## CoFe3Cr2(PO4)6 (R3)
r2SCAN+U results
volume per atom: 11.7 Å³ per atom

## Ti3Cr2Ge3 (P63/mcm)
r2SCAN results
Ti 3d projected DOS at the Fermi level (states/eV per Ti atom): 1.38
Cr 3d projected DOS at the Fermi level (states/eV per Cr atom): 0.94
Ge 4s projected DOS at the Fermi level (states/eV per Ge atom): 0.033
Ge 4p projected DOS at the Fermi level (states/eV per Ge atom): 0.17

## MgTi2Fe8Ga (R3m)
r2SCAN results
magnetic polarization J: 1.05 T
P(E_F): -12 %

## Cs2PdI2Br4 (I4/mmm)
r2SCAN+rVV10 results
bulk modulus B: 18 GPa

## K2HfCl8 (C2/m)
r2SCAN+rVV10 results
calculated minimum direct band gap: 3.25 eV
calculated fundamental gap including spin–orbit effects: 3.24 eV

## Ag3HfF9 (Cc)
r2SCAN shifted to the HSE06 gap results
long-wavelength refractive index: 2.27
electronic dielectric constant: 5.16
refractive index n (λ = 589 nm): 1.05
zero-frequency electronic birefringence Δn(0): 0.320
birefringence at 589 nm: 0.649
photon energy hν at the 1 per micron onset of direct absorption: 1.24 eV

## CaMnF4 (P4/nbm)
r2SCAN+U results
average electron effective mass: 0.56 m0

## C7H13NO2 (P-1)
r2SCAN+rVV10 results
nitrogen electric field gradient (V_zz): 2.56 ×10²¹ V/m²
electric field gradient asymmetry η at the nitrogen nucleus: 0.26
absolute value of eQV_zz/h at the nitrogen nucleus: 1.26 MHz
frequency of the uppermost N NQR line: 1.03 MHz